Calculated properties

Crystal; Symmetry; Theory; Computed VBM–CBM gap [eV]
Hf3Mn2Si3; Cmcm, orthorhombic; r2SCAN meta-GGA; 0.00
BaC8; Fddd, orthorhombic; HSE06 hybrid DFT; 0.00
CaRhBi; Pnma, orthorhombic; r2SCAN meta-GGA; 0.00
Kurrol's salt (NaPO3); P21/c; HSE06 hybrid DFT; 7.28